First-principles data

CaMgSi₂P₄ (100) (space group I4̄) (12.6 Å film) was studied in r2SCAN (remark: doubtful: it includes the strain energy of another functional's geometry), where its surface energy equals 0.84 J/m².

Neutral Hg on the Cd site (Hg_Cd) in CdHg₂S₃ (space group Cm) (30-atom cell) was studied in HISS+SOC, where its calculated widest gap near the Fermi level equals 1.295 eV and its calculated gap between filled and empty levels equals 1.295 eV.